Simulation summary

crystal & space group & method & result \\
\hline
TlAgInCl6 & C2 & r2SCAN+rVV10 & absolute value of the nuclear quadrupole coupling constant of indium 73.8 MHz; maximum indium nuclear quadrupole resonance (NQR) frequency 11.7 MHz \\
HfTi4Fe5 & P4/mmm & DFT (r2SCAN) & D(EF) with spin-orbit interaction 0.18 per eV per atom; cohesive energy Ec including the spin-orbit interaction 4.95 eV/atom \\
Pa2Ir6B & Fm-3m & DFT (r2SCAN) & interband contribution to ε2 at 3 eV 19; interband contribution to ε2 at 5 eV 15 \\
LaNi4ZnGa2 & R-3m & DFT (r2SCAN) & Vzz at the La nucleus -16.5 ×10²¹ V/m²; electric field gradient asymmetry η at the lanthanum nucleus 0.00; absolute value of the nuclear quadrupole coupling constant of lanthanum 82.2 MHz; maximum lanthanum nuclear quadrupole resonance (NQR) frequency 17.6 MHz; Vzz at the Zn nucleus 0.26 ×10²¹ V/m²; electric field gradient asymmetry η at the zinc nucleus 0.00 \\
K2NaIrO6 & Fm-3m & hybrid DFT (HSE06) & computed smallest direct gap 1.27 eV; computed Eg^SOC 1.20 eV; computed spin-orbit-corrected direct band-gap energy 1.23 eV \\
Nb3W2Mo3 & Immm & DFT (r2SCAN) & enthalpy of formation -0.1 eV/atom \\
HfGe2F8 & C2/m & r2SCAN+rVV10 & me* at 11° from [10−1] 0.47 m₀; me* at 22° from [101] 2.1 m₀; electron effective mass me* along the b direction 28 m₀ \\
C15H12N10O2 & P-1 & r2SCAN+rVV10 & number of 2p electrons per nitrogen atom in filled states 3.3; band center ε_2p − E_VBM of occupied N states -4.07 eV \\
Ba3Fe2AlO9 & P-3m1 & r2SCAN+U & unscreened Drude plasma energy 2.05 eV; smallest principal Drude plasma energy ħω_p 1.87 eV; solar absorptivity of the opaque material 68 %; visible transmittance T_vis at a film thickness of 10 nm 69 %; hyperbolic spectral bandwidth Δ(ħω) 0.00 eV; average interband dielectric loss factor ε″ over the 800–2500 nm band 9.0 \\
Fe4Pd5 & P6_3/mcm & DFT (r2SCAN) & mean atomic volume 14 Å3/atom \\
Rb2U3IrO12 & R-3m & DFT (r2SCAN) & in-plane electron effective mass m*ab 13 m₀; electron effective mass along [001] 4.4 m₀ \\
CrSb(SeO3)4 & P2_1/c & r2SCAN+U & average volume of chromium atoms by Bader partitioning 7.6 Å^3; average volume of antimony atoms by Bader partitioning 8.9 Å^3; average volume of selenium atoms by Bader partitioning 16.0 Å^3; average volume of oxygen atoms by Bader partitioning 14.9 Å^3 \\
PuBr4 & C2/c & hybrid DFT (HSE06) & computed smallest direct gap 1.55 eV \\
U2Co3IrP4 & P-4m2 & DFT (r2SCAN) & magnetic moment 0.0 μ_B/atom \\
Cr5Ga & Cmmm & DFT (r2SCAN) & solar absorptivity of the opaque material 46 %; visible transmittance T_vis at a film thickness of 10 nm 23 %; hyperbolic spectral bandwidth Δ(ħω) 0.00 eV; average interband dielectric loss factor ε″ over the 800–2500 nm band 29 \\
BaRh6Sb4 & P-6m2 & DFT (r2SCAN) & Ba 5d projected DOS at the Fermi level (states/eV per Ba atom) 0.33; Rh 4d projected DOS at the Fermi level (states/eV per Rh atom) 0.68; Sb 5s projected DOS at the Fermi level (states/eV per Sb atom) 0.030; Sb 5p projected DOS at the Fermi level (states/eV per Sb atom) 0.31 \\
Ag2AuAsS4 & I-4 & hybrid DFT (HSE06) & computed band-gap energy 0.9 eV \\
Ca2IrSi & R3m & r2SCAN+rVV10 & computed band-gap energy 0.0 eV \\
Co3Ir2 & P2/c & DFT (r2SCAN) & nearest-neighbour Co–Co distance 2.34 Å; distance between the nearest cobalt and iridium atoms 2.54 Å \\
Sc2N & R-3m & DFT (r2SCAN) & reflectivity at 450 nm 29 %; reflectivity at 550 nm 30 %; reflectivity at 633 nm 39 %; reflectivity at 650 nm 42 % \\
Mg4TiPt5 & P4/mmm & DFT (r2SCAN) & D(EF) with spin-orbit interaction 0.41 per eV per atom; cohesive energy Ec including the spin-orbit interaction 4.62 eV/atom \\
YbZr(PO4)2 & C2 & DFT (r2SCAN) & enthalpy of formation -3.0 eV/atom \\
TlMoF6 & C2/m & r2SCAN+U & Vzz at the Tl nucleus 3.80 ×10²¹ V/m²; electric field gradient asymmetry η at the thallium nucleus 0.80; Vzz at the Mo nucleus 17.5 ×10²¹ V/m²; electric field gradient asymmetry η at the molybdenum nucleus 0.19; absolute value of the nuclear quadrupole coupling constant of molybdenum 9.29 MHz; maximum molybdenum nuclear quadrupole resonance (NQR) frequency 2.77 MHz \\
Hf2Al & P6_3/mmc & DFT (r2SCAN) & ρλ along the worst axis 14.6 ×10⁻¹⁶ Ω m² \\